Computed values

Within PBE0-D3(BJ)//ωB97X-D3(BJ), the gas-phase ion-pair formation e⁻ + AlH3(NHMe2) → AlH3⁻ + HNMe2⁺ + e⁻ (remark: not checked against measurements) is found to have a minimum energy thermochemically required for the reaction at 0 K of 8.92 eV.

TiH(CH₃)Cl₂ on Al-terminated Al₃Ti(110) was studied in rev-vdW-DF2, where its longest carbon-hydrogen bond length in the adsorbate equals 1.12 Å, its longest titanium-chlorine bond length in the adsorbate equals 2.45 Å and its Ti-H bond length of the adsorbed species equals 1.86 Å.

Within DFT-PBEsol, La-substituted wurtzite GaN (8.33% cation-site substitution) (single-domain (0001) epitaxial film, +1% biaxial strain, alloy modeled by one Ga₄₄La₄N₄₈ SQS) (remark: not checked against measurements) is found to have a second-order elastic constant C11 of 276 GPa, a second-order elastic constant C12 of 111 GPa, a second-order elastic constant C13 of 95 GPa, a second-order elastic constant C33 of 303 GPa and a second-order elastic constant C44 of 78 GPa.

Strontium on a lattice site (Sr(Si)) in Si was studied in DFT-r2SCAN, where its number of singly occupied orbitals in the +2 charge state equals 0.0, its number of singly occupied orbitals in the +1 charge state equals 1, its number of singly occupied orbitals in the 0 charge state equals 0.0, its number of singly occupied orbitals in the -1 charge state equals 1, its local magnetic moment on the Sr atom in charge state +1, within its PAW sphere equals 0.07 μ_B and its local magnetic moment on the Sr atom in charge state -1, within its PAW sphere equals 0.01 μ_B.

Within ωB97X-D3(BJ), gaseous PI (name: phosphorus monoiodide) is found to have a P–I distance of 2.352 Å.

CCHCCHCO(a) → CHCCHC(a) + CO(a) on the nickel (111) surface was studied in RPBE//rev-vdW-DF2, where its forward activation barrier from the adsorbed reactant equals 0.63 eV.

Within DFT-r2SCAN, a Zn atom (bonded to 4 O; 3.24 Å from the defect) at interstitial H (charge -1; as a hydroxyl; nearest metals In at 2.6 Å, Ga at 2.7 Å, In at 2.7 Å, In at 3.1 Å and Zn at 3.2 Å) in amorphous phase of In-Ga-Zn-O with 10:1:1 cation stoichiometry (remark: such values missed their lab check; a learned potential made the glass; metals trap two of the electrons, and in HSE06 such forms are almost never as stable as charge +1; includes a lasting rearrangement of the glass) is found to have a ⁶⁷Zn quadrupole coupling C_Q (eQV_zz/h) of 18.6 MHz and a quadrupolar asymmetry of 0.77.

Ga/P co-substituted rutile TiO₂ (1 Ga and 1 P per 8 f.u., each replacing one Ti) (lowest-energy config. found, stress = 0, SG Cm) was studied in r2SCAN+rVV10 (remark: not checked against measurements; functionals give different space groups), where its fraction of O character at the top of the valence band equals 0.97, its normalised weight w_Ti at the conduction band edge equals 0.90 and its normalised weight w_O at the conduction band edge equals 0.09.

the aqueous cleavage of the Si-Si bond of SiH(SiH3)F-SiH3 (a cluster model of silicon) by water (3 further explicit waters, in pure water, associative path) was studied in DLPNO-CCSD(T)/CBS//B3LYP-D4 plus ωB97M-V/SMD solvation (remark: this method missed its lab check; in ωB97M-V/SMD it lies below a neighboring minimum, so is no barrier from that side), where its relative Gibbs free energy of TS1 (Si-O bond forming and 2 H transfers, 25 °C, separated reactants set to zero) equals 83.0 kJ/mol.

Within r2SCAN+rVV10, the reaction N-H* + MoOF4 → N-MoF4(OH)* on AlN(0001) with 0.75 ML NH₂ + 0.25 ML NH₃ on the surface Al atoms (simulation cell cross-section 1.00 nm²) (remark: not checked against measurements; other bonds change too; the polar slab has an unscreened field) is found to have an E(adsorbed products) − E(separated reactants), with the surface annealed of -1.24 eV.

the gas-phase reaction CoCp2 + Si(OH)4 → Co(OSi(OH)3)Cp + CpH (second reactant: a molecular model of a silanol, in a model with no Si-H; surface modeled: silica) was studied in PW6B95-D3(BJ)//ωB97X-D3(BJ) (remark: not checked against measurements), where its ΔH_rxn at 298 K equals 74.0 kJ/mol.

A surface Al atom (bonded to 4 O, and to F of the adsorbate; 3.0 Å below the adsorbate-free surface's top heavy atom) beside reacted HF (split into F (on Al) and H (on O)) on amorphous Al₂O₃ with 7.2 F atoms/nm² (surface concentration Γ = 0.90 nm⁻²) was studied in PBEsol ΔSCF on r2SCAN+rVV10 geometries (remark: its lab check passed, but had no case like this; one small patch, and a learned potential made the glass; the surface is metastable, as it has a lower form; other products may be lower), where its XPS chemical shift of Al 2p3/2 from the substrate component equals 0.67 eV.

A Zn atom (bonded to 5 O; 3.81 Å from the defect) at an O vacancy (charge 0; the missing O was bonded to 2 In, 1 Ga and 1 Zn; nearest metals Ga at 1.4 Å, In at 2.0 Å, Zn at 2.5 Å, In at 2.7 Å and Zn at 3.2 Å) in amorphous InGaZnO4 was studied in DFT-r2SCAN (remark: such values missed their lab check; a learned potential made the glass), where its ⁶⁷Zn quadrupole coupling C_Q (eQV_zz/h) equals 40.3 MHz and its quadrupolar asymmetry equals 0.61.

SrAg5 (space group P6/mmm) was studied in DFT-r2SCAN (remark: not checked against measurements), where its total Fermi surface area, summed over both spins equals 25.8 Å⁻², its mean Fermi velocity v_F equals 10.3 ×10⁵ m/s and its N(E_F) equals 0.358 states/(eV atom).

Mg on Ga's site next to a vacancy of Ga in wurtzite GaN (space group P63mc) (charge -1, spin 3/2, about C1 symmetry, nucleus: Ga with 4 N at 1.89 to 1.96 Å, 1.89 Å from the atom with the most spin) was studied in DFT-HSE06 (remark: the isotropic part lacks core polarization), where its smallest-magnitude principal value of the ⁶⁹Ga hyperfine tensor equals -35.2 MHz, its middle principal value of A(⁶⁹Ga) by magnitude equals -36.9 MHz and its gallium-69 hyperfine parameter along the principal axis of strongest coupling equals -38.0 MHz.

Within DFT-r2SCAN, a complex of arsenic on a lattice site and a carbon interstitial (As(C)–Cᵢ) in diamond (C) (charge 0, Cs symmetry, local vibrational mode: the 4th highest of 4 found about its light atoms) (remark: the defect's name may not fit its relaxed structure; the defect has a further local mode, which wasn't calculated) is found to have a mode kinetic energy fraction on the 4th-largest contributor of 4 nearby C atoms of 0.02.

Within r2SCAN-D4//ωB97X-D3(BJ), the polar dissociation of an isolated GeF(OH)₂ molecule to Ge(OH)₂⁺ and F⁻ by electron impact (remark: not checked against measurements) is found to have a minimum energy thermochemically required for the reaction at 0 K of 9.53 eV.

a parallel bilayer of MoS2 sliding from AbA BcB to AbA CaC stacking (at +1% biaxial strain, sites lettered from the bottom, anions in capitals) was studied in optB86b-vdW (remark: not checked against measurements; sensitive to the choice of valence shells), where its Frenkel-Kontorova shear soliton energy equals 0.923 eV/nm, its tensile domain wall energy (Frenkel-Kontorova model) equals 1.495 eV/nm and its tensile DW width (FK model) equals 6.13 nm.

Within LAK + a wind-force scattering model, the jump of one solute Cu atom into a neighboring Ta vacancy in Ta (space group Im-3m) (2.86 Å jump with fractional vector 0.5, 0.5, 0.5) (remark: the same calculation in r2SCAN missed its lab check; its sign is often wrong in transition metals) is found to have a wind effective charge–resistivity product K for current along the hop direction (negative if the atom is pushed with the electrons) of 41 uOhm cm.

Within r2SCAN+rVV10, initially unpassivated TiN(100) with fluorine adsorbed to an areal density of 16.8 atoms/nm² (0.71 nm^2 surface supercell) (remark: a rebuilt layer, which a real surface needn't reach; the slab may be too thin) is found to have a broken backbonds per supercell of 16.

Mo self-diffusion along the coincidence interface of Mo(110) with N-terminated wurtzite AlN(000-1) (matched at 6:5 surface cells, rotated by 19.5°, AlN strained by 1.4% and -0.6%) was studied in RPBE (remark: the same calculation in r2SCAN missed its lab check; an idealized interface), where its Mo vacancy migration energy along [1̄11] equals 1.19 eV, its Mo vacancy migration energy along [11̄2] equals 1.19 eV, its E_m^SIA along [1̄11] for Mo equals 0.53 eV and its E_m^SIA along [11̄2] for Mo equals 0.98 eV.

An In atom (bonded to 5 O at 2.08 to 2.37 Å) in amorphous In-Ga-Zn oxide (In:Ga:Zn = 5:1:3) (defect-free, quenched sample 4) was studied in DFT-r2SCAN (remark: such values missed their lab check, which had only other elements; a learned potential made the glass), where its QCC C_Q for In-115 equals 158 MHz and its quadrupolar asymmetry equals 0.46.

Within DFT-r2SCAN, an O atom (bonded to 1 In and 3 Zn; 2.52 Å from the defect) at an O vacancy (charge 0; the missing O was bonded to 2 In and 2 Zn; nearest metals Zn at 1.7 Å, In at 1.8 Å, In at 2.5 Å, Zn at 2.6 Å and Zn at 3.5 Å) in amorphous phase of In-Ga-Zn-O with 1:1:2 cation stoichiometry (remark: such values missed their lab check; a learned potential made the glass) is found to have a ¹⁷O NMR quadrupolar coupling parameter C_Q of 2.26 MHz and a quadrupolar asymmetry of 0.09.

The reaction O-[C4H12NSi]* + MoCl5 → O-MoCl4* + [C4H12NSi]Cl* at a full inhibitor layer of bis(dimethylamino)dimethylsilane (bound by SiMe2(NMe2)2 + H* → SiC4H12N* + C2H7N; 2.0 per nm²) on amorphous TiO₂ surface with an OH density of 4.1 nm⁻² (simulation cell cross-section 1.46 nm²) was studied in rev-vdW-DF2//r2SCAN+rVV10 (remark: not checked against measurements; one patch of a glass that a learned potential made), where its saddle-point energy relative to the isolated reactants equals 0.31 eV and its reaction energy to the adsorbed products, relative to the separated reactants equals -0.62 eV.